At the r2SCAN level, Ag migration by the interstitial mechanism in InGaZnO4 (space group P2/m) (with its cations ordered, path: the lowest for long-range travel along one line, charge +1) (remark: a rival form or path lies close; it may have changed its form; not checked against measurements) shows a migration barrier at a hydrostatic volume change of +1.5% of 0.397 eV, a migration barrier at -2% biaxial strain in the (001) plane of 0.456 eV and a migration barrier at +1% strain under uniaxial stress along [100] of 0.249 eV.